DFT results

According to HSE06, the neutral phosphorus self-interstitial in KMgP in No. 129 (supercell size: 24 atoms) has a calculated energy of the lowest unoccupied state relative to the highest occupied state of 0.000 eV.
At the PBEsol level, a neutral nitrogen vacancy (site 3 of 4) in GeSi2N4 in No. 11 (supercell size: 28 atoms) shows an average outward displacement of the defect's nearest neighbors of -0.110 Å and a largest displacement of a host atom of 0.231 Å.
According to PBE+D3(BJ), a neutral sulfur antisite on the tungsten site in WTaS2Se2 in No. 187 (24-atom host supercell, chemical potentials taken from the elemental phases) has a formation energy of 4.82 eV.
According to PET-OMAD-S+D3(BJ) (machine-learned potential), Pb2SnSiCl12 in No. 5 has a V/N of 28.7 Å3/atom.
According to PW91, the (11-20) face of CdHgSTe in No. 160 (film thickness 8.7 Å) has a calculated min. direct gap of 1.045 eV.
At the RPBE+D3 level, the (001) face of LiAlSi in No. 129 (film thickness 6.6 Å) shows a γ_surf of 0.57 J m⁻².
According to r²SCAN0, SnGe2Si3N8 in No. 5 has a calculated largest energy gap near the Fermi level of 4.934 eV and a calculated energy of the lowest unoccupied state relative to the highest occupied state of 4.934 eV.
At the PBE level, a molybdenum atom occupying a tantalum lattice site (site 1 of 3) in ZrTa6C7 in No. 166 (16.7% Mo doping) shows an average DOS within approximately ±0.4 eV of the Fermi level of 0.326 states/eV per atom.
According to r²SCAN+rVV10, MnRuP2 in No. 26 has an average DOS within approximately ±0.2 eV of the Fermi level of 0.327 states/eV per atom, a spin polarization around the Fermi energy of -52.96 % and a highest spin moment of any atom of 1.442 μ_B.
At the r²SCAN level, ordered Ba0.1Sr0.1Ca0.8 in No. 83 shows an average DOS within approximately ±0.4 eV of the Fermi level of 1.134 states/eV per atom.
At the PBEsol+D3(BJ) level, an isolated sheet of In3GaTeSe3 in No. 8 (2-layer) (remark: doubtful) shows an E_vac − E_CBM of 4.69 eV.
At the LDA level, a neutral beryllium antisite on the nickel site in Be4NiSi in No. 216 (supercell size: 24 atoms) shows an average DOS within approximately ±0.4 eV of the Fermi level of 0.235 states/eV per atom.
At the PBE0@PBE level, the (10-10) face of GaAl5N6 in No. 157 (film thickness 4.7 Å) shows a VBM depth below vacuum of 6.66 eV.
According to PET-OMat-S (machine-learned potential), Mn4Co3NiAl4Si4 in No. 215 has a formation enthalpy of -0.45 eV per atom.
At the SevenNet-0 (machine-learned potential) level, the (010) face of InGa2Sb3 in No. 8 (film thickness 6.7 Å) shows a γ_surf of 0.35 J m⁻².
According to PET-OMat-S (machine-learned potential), the (010) surface of FeCoB2 in Pmc21 (3.9 Å film) has a γ_surf of 2.83 J m⁻².
At the LDA level, the (010) surface of Al3PAsSb in Cm (8.2 Å film) shows a calculated bandgap of 1.00 eV.
At the PBEsol level, a nitrogen atom occupying an oxygen lattice site (site 2 of 3) in RhIr3O8 in No. 65 (1-in-16 replacement) shows a cell length a of 6.337 Å, a b of 6.351 Å, a lattice parameter c of 6.278 Å, a mean distance between the dopant and its 3 nearest neighbours of 1.922 Å and a relative change in volume per atom of 0.009 %.
According to PET-OMat-S (machine-learned potential), YAgIn in No. 107 has a lowest q = 0 optical phonon frequency ν_opt (minus sign if imaginary) of 95.76 cm-1.
According to PBE, As substituting for S in Sn2SeS3 in R-3m (1 in 12) has a total magnetic moment per cell of 1.002 μ_B and a highest spin moment of any atom of 0.230 μ_B.
According to r²SCAN, a neutral potassium vacancy in K2TaNbO6 in No. 123 (supercell size: 30 atoms) has a calculated largest energy gap near the Fermi level of 2.114 eV and a calculated energy of the lowest unoccupied state relative to the highest occupied state of 0.000 eV. Experimentally, undoped KTa0.5Nb0.5O3 (alloy) has a band gap of 3.6 eV.
According to PBEsol, an isolated sheet of Ni2Ga2S4BrCl3 has a net magnetization of 0.01 μB/atom.
According to optB88-vdW, 1T-niobium disulphide has a V/N of 19.7 Å3/atom.
At the LDA (VWN) level, the (100) surface of BaZnPF in P4/nmm (8.3 Å film) (remark: doubtful: it includes the strain energy of another functional's geometry) shows a γ_surf of 0.72 J m⁻².
At the MACE-MPA-0 (machine-learned potential) level, PdPtSe4 in No. 14 shows a formation enthalpy of -0.25 eV per atom.
At the PBEsol level, Mn substituting for Ag in AgHF2 in R-3m (1 in 8) (remark: doubtful) shows a substitutional energy of -1.36 eV.
According to PBEsol, PbSi4C5 in No. 82 has a calculated largest energy gap near the Fermi level of 1.827 eV and a calculated energy of the lowest unoccupied state relative to the highest occupied state of 1.827 eV.
At the PET-OMat-S (machine-learned potential) level, the (100) face of TiTaGe2Si2 in No. 5 (film thickness 8.5 Å) shows a γ_surf of 1.60 J m⁻².
According to LDA, the (010) face of LaCu2InO4 in No. 12 (film thickness 3.6 Å) has an E_vac − E_CBM of 3.83 eV.
According to PBE+D3(BJ), a neutral Ti-on-Zr antisite in Zr2TiSnN4Cl4 in Fmm2 (36-atom cell) has an average outward displacement of the defect's nearest neighbors of -0.052 Å and a largest displacement of a host atom of 0.188 Å.
According to PBEsol, CoNiGeSi in No. 11 has a cell length a of 5.191 Å, a b of 3.238 Å, a lattice parameter c of 5.850 Å, a ρ_calc of 7.374 g/cm^3, an average nearest-neighbor distance ⟨d_NN⟩ of 2.279 Å and an angle β between the conventional lattice vectors a and c of 90.37 °.
At the r²SCAN level, an isolated sheet of Sb4AsTe4Br (remark: doubtful) shows an E_vac − E_CBM of 4.57 eV.